{"compound": "ordered Si₀.₅Ge₀.₅", "space_group": "I-4m2", "system": "(3+3) SL", "method": "PBEsol0", "remark": "doubtful: differences from other cells or methods may come from unequal k-meshes, smearings or other settings", "calculated band gap [eV]": 1.66, "observed": "Si0.5Ge0.5 (alloy, amorphous): optical gap 1.43 eV (film, hydrogenated a-Si,Ge:H, about 50 at.% Ge, magnetron sputtered, Tauc plot)"}
{"compound": "cadmium mercury zinc sulfide CdHgZnS₃", "space_group": "P3m1", "method": "DFT (PBEsol)", "volume [Å³/atom]": 23.1}